Calculated properties

With MS2, we obtain for the cobalt platinum silicide CoPtSi2 (P2_1, #4) (+2.25% biaxial strain in (010), no Poisson relaxation) an average DOS within approximately ±0.2 eV of the Fermi level of 0.395 states/eV per atom.
With GGA-PBE, we obtain for the zirconium titanium silicide ZrTi3Si4 (Pm, #6) (-1.2% biaxial strain parallel to (100)) an average DOS within approximately ±0.2 eV of the Fermi level of 0.312 states/eV per atom, an E(ε) − E(0) of 4.514 meV/atom and a ⟨σ∥⟩ (tension positive) of -3.887 GPa.
Calculations on the hafnium tantalum silicide HfTaSi2 (R-3m, #166) (under uniaxial strain of +2% in the [11-20] direction, other dimensions fixed) with GGA-PBEsol yield an average DOS within approximately ±0.2 eV of the Fermi level of 0.549 states/eV per atom, an average Fermi velocity of 4.686 10⁵ m/s, an E(ε) − E(0) of 4.781 meV/atom and a tension-positive uniaxial stress of 4.435 GPa.
With GGA-PBEsol, we obtain for intermetallic AuCuSn2 (Pmma, #51) (+3% shear, axes [100] and [001]) an average DOS within approximately ±0.2 eV of the Fermi level of 0.352 states/eV per atom, an E(ε) − E(0) of 2.166 meV/atom and a shear stress component of 1.116 GPa.